With DFT-PBEsol, we obtain for GB diffusion of Ga in the Σ5 (210)[001] symmetric tilt GB of fcc Al (remark: the same calculation in r2SCAN missed its lab check) a relative stability of substitutional Ga (energy above the lowest-energy Ga state there) of 0.00 eV, an energy of substitutional Ga paired with an Al-site vacancy, relative to the lowest-energy Ga state there of 0.43 eV and a relative energy of the Ga interstitial or interstitialcy, referenced to the most stable Ga state there of 0.14 eV.